r2SCAN+rVV10 gives N_Si in free-standing monolayer WSi2N4 (remark: not checked against measurements) a formation energy when neutral (from N2 gas and diamond-structure Si) of 9.54 eV.